Calculated properties

Calculations on Cu6GaO8Br (space group Fm-3m) with r²SCAN shifted to the HSE06 gap yield a long-wavelength limit of the optical refractive index n∞ of 4.57, an ε_inf of 20.9, a real refractive index (589 nm) of 2.50, a photon energy at which the direct absorption coefficient reaches 1 μm⁻¹ of 0.59 eV, a calculated absorption threshold measured from the band-gap energy of 0.02 eV and a photon energy at which the direct absorption coefficient reaches 10 μm⁻¹ of 0.64 eV. Calculations on rhombohedral Li4HgSb2 (space group R-3m) with r²SCAN+rVV10 shifted to the HSE06 gap yield a long-wavelength limit of the optical refractive index n∞ of 2.80, an ε_inf of 7.83, a real refractive index (589 nm) of 3.55, a birefringence in the long-wavelength limit of 1.159, a birefringence at 589 nm of 2.380 and a photon energy at which the direct absorption coefficient reaches 1 μm⁻¹ of 1.94 eV. With r²SCAN+rVV10 shifted to the HSE06 gap, we obtain for monoclinic CsPaTe2Cl (space group P21/m) a long-wavelength limit of the optical refractive index n∞ of 2.19, an ε_inf of 4.78, a real refractive index (589 nm) of 2.32, a birefringence in the long-wavelength limit of 0.280, a birefringence at 589 nm of 0.358 and a photon energy at which the direct absorption coefficient reaches 1 μm⁻¹ of 2.38 eV. Calculations on tetragonal ZnNiTiO4 (space group P4122) with r²SCAN+U shifted to the HSE06 gap yield a long-wavelength limit of the optical refractive index n∞ of 2.12, an ε_inf of 4.51, a real refractive index (589 nm) of 2.19, a birefringence in the long-wavelength limit of 0.011, a birefringence at 589 nm of 0.012 and an Abbe's number of 23. With r²SCAN+U shifted to the HSE06 gap, we obtain for CoPa2MoO8 (space group I-4) a long-wavelength limit of the optical refractive index n∞ of 2.39, an ε_inf of 5.71, a real refractive index (589 nm) of 2.51, a birefringence in the long-wavelength limit of 0.019, a birefringence at 589 nm of 0.025 and an Abbe's number of 14. With r²SCAN shifted to the HSE06 gap, we obtain for tetragonal Na2GaBS4 (space group I-4) a long-wavelength limit of the optical refractive index n∞ of 2.17, an ε_inf of 4.71, a real refractive index (589 nm) of 2.25, a birefringence in the long-wavelength limit of 0.061, a birefringence at 589 nm of 0.061 and an Abbe's number of 20. Calculations on SiTeI (space group C2/m) with r²SCAN+rVV10 shifted to the HSE06 gap yield a long-wavelength limit of the optical refractive index n∞ of 2.57, an ε_inf of 6.60, a real refractive index (589 nm) of 2.87, a birefringence in the long-wavelength limit of 0.354, a birefringence at 589 nm of 0.480 and a photon energy at which the direct absorption coefficient reaches 1 μm⁻¹ of 1.96 eV. With r²SCAN shifted to the HSE06 gap, we obtain for orthorhombic CaAg3F6 (space group Cmmm) a long-wavelength limit of the optical refractive index n∞ of 2.03, an ε_inf of 4.10, a real refractive index (589 nm) of 1.00, a birefringence in the long-wavelength limit of 0.321, a birefringence at 589 nm of 1.022 and a photon energy at which the direct absorption coefficient reaches 1 μm⁻¹ of 1.53 eV. With r²SCAN+U shifted to the HSE06 gap, we obtain for triclinic Cu3Fe4(PO4)6 (space group P-1) a long-wavelength limit of the optical refractive index n∞ of 1.81, an ε_inf of 3.26, a real refractive index (589 nm) of 1.84, a birefringence in the long-wavelength limit of 0.084, a birefringence at 589 nm of 0.098 and an Abbe's number of 29. With r²SCAN+rVV10 shifted to the HSE06 gap, we obtain for trigonal Nd2GeCl2 (space group P-3m1) a long-wavelength limit of the optical refractive index n∞ of 3.57, an ε_inf of 12.7, a real refractive index (589 nm) of 1.94, a birefringence in the long-wavelength limit of 1.135, a birefringence at 589 nm of 1.756 and a photon energy at which the direct absorption coefficient reaches 1 μm⁻¹ of 0.79 eV. With r²SCAN+rVV10 shifted to the HSE06 gap, we obtain for C4H12Br4CuN2 (space group C2/c) a long-wavelength limit of the optical refractive index n∞ of 1.79, an ε_inf of 3.21, a real refractive index (589 nm) of 2.13, a birefringence in the long-wavelength limit of 0.125, a birefringence at 589 nm of 0.415 and a photon energy at which the direct absorption coefficient reaches 1 μm⁻¹ of 2.11 eV. Calculations on monoclinic LiUIBr4 (space group C2/m) with r²SCAN+U shifted to the HSE06 gap yield a long-wavelength limit of the optical refractive index n∞ of 1.77, an ε_inf of 3.14, a real refractive index (589 nm) of 1.83, a birefringence in the long-wavelength limit of 0.040, a birefringence at 589 nm of 0.060 and an Abbe's number of 16. With r²SCAN shifted to the HSE06 gap, we obtain for orthorhombic Na2H2P2O7 (space group Fddd) a long-wavelength limit of the optical refractive index n∞ of 1.53, an ε_inf of 2.34, a real refractive index (589 nm) of 1.54, a birefringence in the long-wavelength limit of 0.027, a birefringence at 589 nm of 0.028 and an Abbe's number of 85. In experiments on Na2H2P2O7 (phase not stated), the refractive index is 1.51 (at 589 nm, anisotropic crystal). With r²SCAN+rVV10 shifted to the HSE06 gap, we obtain for BaCu2GeSe4 (space group I222) a long-wavelength limit of the optical refractive index n∞ of 2.64, an ε_inf of 6.96, a real refractive index (589 nm) of 2.93, a birefringence in the long-wavelength limit of 0.144, a birefringence at 589 nm of 0.223 and a photon energy at which the direct absorption coefficient reaches 1 μm⁻¹ of 1.95 eV. With r²SCAN+rVV10 shifted to the HSE06 gap, we obtain for Tl2LaYSe4 (space group P2/m) a long-wavelength limit of the optical refractive index n∞ of 2.70, an ε_inf of 7.28, a real refractive index (589 nm) of 2.95, a birefringence in the long-wavelength limit of 0.059, a birefringence at 589 nm of 0.080 and a photon energy at which the direct absorption coefficient reaches 1 μm⁻¹ of 2.77 eV. Calculations on monoclinic Al2TiI6Br2 (space group C2/m) with r²SCAN+U+rVV10 shifted to the HSE06 gap yield a long-wavelength limit of the optical refractive index n∞ of 1.97, an ε_inf of 3.86, a real refractive index (589 nm) of 2.03, a birefringence in the long-wavelength limit of 0.065, a birefringence at 589 nm of 0.073 and an Abbe's number of 22. Calculations on tetragonal Cs2RhBr4F2 (space group I4/mmm) with r²SCAN+rVV10 shifted to the HSE06 gap yield a long-wavelength limit of the optical refractive index n∞ of 1.96, an ε_inf of 3.84, a real refractive index (589 nm) of 2.10, a birefringence in the long-wavelength limit of 0.331, a birefringence at 589 nm of 0.550 and a photon energy at which the direct absorption coefficient reaches 1 μm⁻¹ of 1.38 eV. Calculations on Eu2MnH6 (space group Fm-3m) with r²SCAN shifted to the HSE06 gap yield a long-wavelength limit of the optical refractive index n∞ of 2.78, an ε_inf of 7.74, a real refractive index (589 nm) of 4.25, a photon energy at which the direct absorption coefficient reaches 1 μm⁻¹ of 1.97 eV, a calculated absorption threshold measured from the band-gap energy of 0.01 eV and a photon energy at which the direct absorption coefficient reaches 10 μm⁻¹ of 1.97 eV. Calculations on trigonal Rb2PtC2 (space group P-3m1) with r²SCAN shifted to the HSE06 gap+SOC yield a long-wavelength limit of the optical refractive index n∞ of 2.54, an ε_inf of 6.47, a real refractive index (589 nm) of 3.26, a birefringence in the long-wavelength limit of 1.498, a birefringence at 589 nm of 2.839 and a photon energy at which the direct absorption coefficient reaches 1 μm⁻¹ of 1.49 eV. Calculations on Y2SiAt2 (space group R-3m) with r²SCAN+rVV10 shifted to the HSE06 gap yield a long-wavelength limit of the optical refractive index n∞ of 3.41, an ε_inf of 11.6, a real refractive index (589 nm) of 2.39, a birefringence in the long-wavelength limit of 0.740, a birefringence at 589 nm of 1.468 and a photon energy at which the direct absorption coefficient reaches 1 μm⁻¹ of 0.94 eV. Calculations on orthorhombic vanadium antimonate (VSbO4) (space group Pnna) with r²SCAN shifted to the HSE06 gap yield a long-wavelength limit of the optical refractive index n∞ of 2.50, an ε_inf of 6.24, a real refractive index (589 nm) of 2.70, a birefringence in the long-wavelength limit of 0.132, a birefringence at 589 nm of 0.174 and a photon energy at which the direct absorption coefficient reaches 1 μm⁻¹ of 2.60 eV. Calculations on K2BeSiSe4 (space group Fddd) with r²SCAN+rVV10 shifted to the HSE06 gap yield a long-wavelength limit of the optical refractive index n∞ of 2.08, an ε_inf of 4.32, a real refractive index (589 nm) of 2.15, a birefringence in the long-wavelength limit of 0.111, a birefringence at 589 nm of 0.123 and an Abbe's number of 20. Calculations on trigonal PtS2O6F2 (space group P-3) with r²SCAN+rVV10 shifted to the HSE06 gap yield a long-wavelength limit of the optical refractive index n∞ of 1.66, an ε_inf of 2.76, a real refractive index (589 nm) of 1.68, a birefringence in the long-wavelength limit of 0.076, a birefringence at 589 nm of 0.082 and an Abbe's number of 46. Calculations on SrZnSbBr (space group R-3m) with r²SCAN+rVV10 shifted to the HSE06 gap yield a long-wavelength limit of the optical refractive index n∞ of 2.78, an ε_inf of 7.72, a real refractive index (589 nm) of 3.03, a birefringence in the long-wavelength limit of 0.284, a birefringence at 589 nm of 0.255 and a photon energy at which the direct absorption coefficient reaches 1 μm⁻¹ of 1.48 eV.